Computed values

DFT-LDA predicts that ZrPt6Ag (P4/mmm) has a mean density of states in a window of roughly ±0.4 eV centred on E_F of 0.748 states/eV per atom.
HSE06 hybrid DFT gives Al2MgSe4 (I-42m, no. 121) a shear modulus (VRH average) of 20.15 GPa, a VRH-averaged elastic modulus E of 51.70 GPa, an elastic stiffness coefficient c11 of 61.77 GPa, an elastic stiffness coefficient c12 of 45.66 GPa, an elastic stiffness coefficient c13 of 24.52 GPa and an elastic stiffness coefficient c33 of 52.45 GPa.
HSE06 hybrid DFT gives SnAg2MgTeSe3 (Cm, no. 8) a theoretical density of 5.176 g/cm3, an average nearest-neighbor distance of 2.611 Å, a cell parameter a of 8.652 Å, a b-axis lattice constant of 8.495 Å, a lattice constant c of 7.640 Å and a β (conventional cell) of 124.3 °.
rev-vdW-DF2 gives the (110) surface plane of GaAg8 (I4/mmm, no. 139) (12.1 Å film) a WF of 4.47 eV.
MS-PBEl gives the (110) surface plane of RhW (P4/mmm, no. 123) (7.7 Å film) a mean density of states in a window of roughly ±0.2 eV centred on E_F of 0.987 states/eV per atom.
r²SCAN+SOC predicts that the (11-20) surface of Na2CdSTe (P3m1) (11.4 Å film) has an ionization potential of 4.79 eV.
r2SCAN meta-GGA predicts that a Ca_La center in anti-ThCr2Si2-type BiLa2O2 (1 in 10) has a substitution energy E_sub of 1.39 eV.
r2SCAN meta-GGA predicts that Hf substituting for Y in YFeIn5 (Pmmm) (1 in 4) has a mean density of states in a window of roughly ±0.4 eV centred on E_F of 0.386 states/eV per atom, a total spin moment per cell of 0.003 μB and a largest single-site spin moment (m_max) of 2.581 μB.
HISS+SOC predicts that the (11-20) surface plane of CaBaAs2 (P-6m2, no. 187) (14.2 Å film) has a calculated direct gap E_g,dir of 0.731 eV.
HSE06 hybrid DFT predicts that AgZrHf (I4mm, no. 107) (remark: doubtful: it includes the strain energy of another functional's geometry) has a ΔE_f of -0.11 eV atom⁻¹.
DFT (PBEsol) gives the (101) surface plane of RhIrTi4 (P4/mmm, no. 123) (8.7 Å film) a calculated band-gap energy of 0.00 eV.
MACE-MPA-0 (machine-learned potential) predicts that Fe4Ru8MgInGa2 (I4/mmm) has an incompressibility of 200 GPa.
MACE-MPA-0 (machine-learned potential) predicts that Co5Ru3 (Pmm2, no. 25) has a mean atomic volume of 12.1 Å3/atom.
optB88-vdW gives the (110) surface plane of RhIr4 (I4/m, no. 87) (8.5 Å film) a mean density of states in a window of roughly ±0.2 eV centred on E_F of 1.379 states/eV per atom.
DFT (PBEsol) predicts that vanadium replacing molybdenum in Al2Mo3C (P4_132, no. 213) (1 in 12) has a mean density of states in a window of roughly ±0.4 eV centred on E_F of 0.647 states/eV per atom.
HSE12 predicts that the (010) surface of Sr2Bi2O2Se3 (C2/m) (4.1 Å film) has an ionization potential of 5.83 eV.
DFT (PBEsol) gives a neutral Hf_Zn center (site 1 of 4) in Zn8Ti3Hf (P3m1, no. 156) (36-atom cell) a mean density of states in a window of roughly ±0.4 eV centred on E_F of 0.753 states/eV per atom, a spin polarization near E_F of -6.26 %, a total spin moment per cell of 11.52 μB and a largest single-site spin moment (m_max) of 0.957 μB.
DFT (PBEsol) gives Al2Cu4TiSc (Fddd, no. 70) a mean density of states in a window of roughly ±0.4 eV centred on E_F of 0.332 states/eV per atom.
DFT-LDA gives the (110) surface plane of V3SrO8 (C2/m, no. 12) (4.7 Å film) an ionization potential of 5.75 eV.
r2SCAN meta-GGA gives Ag substituting for Mg in MgYAu2 (P63/mmc) (1 in 8) a mean density of states in a window of roughly ±0.4 eV centred on E_F of 0.504 states/eV per atom.
vdW-DF2 gives Ti3Te2 (I4/mmm) a mean density of states in a window of roughly ±0.2 eV centred on E_F of 1.061 states/eV per atom.
HSE06 hybrid DFT predicts that an As_Se center (next to 4 Zn) in Zn2HgSeTe2 (P3m1, no. 156) (1 in 6) has a substitution energy E_sub of 2.10 eV.
DFT-LDA gives the (010) surface plane of PtIr5Sc6 (Cmmm, no. 65) (6.6 Å film) (remark: doubtful: it includes the strain energy of another functional's geometry) a specific surface energy of 2.40 J/m2.
HISS predicts that the (11-20) surface plane of La2Ca3 (R-3m, no. 166) (5.6 Å film) has a mean density of states in a window of roughly ±0.2 eV centred on E_F of 1.041 states/eV per atom.
r²SCAN+SOC predicts that a Cd_Zn center (14-fold site) in Zn3Cu2Nb (P4/mmm, no. 123) (1 in 12) has a mean density of states in a window of roughly ±0.4 eV centred on E_F of 0.340 states/eV per atom.
DFT (PBEsol) gives a (001) thin film of Ni2PtCo3 (about 10 Å thick) a magnetic moment per atom of 1.20 μB/atom.
r2SCAN meta-GGA predicts that the (001) surface of Sr2AlO4 (I4/mmm) (12.4 Å film) has a WF of 4.23 eV.
r2SCAN meta-GGA predicts that PbCuAsO4 (P-1, no. 2) has a mean atomic volume of 15.3 Å3/atom.
DFT (PBEsol) predicts that CaCu6Sb4 (P3) has a mean density of states in a window of roughly ±0.4 eV centred on E_F of 0.371 states/eV per atom.
HISS gives the (110) surface plane of AgMo5 (C2/m, no. 12) (7.7 Å film) a calculated band-gap energy of 0.00 eV.
MACE-MPA-0 (machine-learned potential) predicts that BaSrZrTaO6 (F-43m) (remark: doubtful: the cell and its end members may not have kept one structure) has an energy of mixing ΔE_mix (reference states: Ba2ZrTaO6 and Sr2ZrTaO6, both in space group Fm-3m) of 3.451 meV per atom.
DFT (PBEsol) predicts that a neutral V_Al center in Al3PO7 (R3m, no. 160) (33-atom cell) has a total spin moment per cell of 2.999 μB and a largest single-site spin moment (m_max) of 0.516 μB.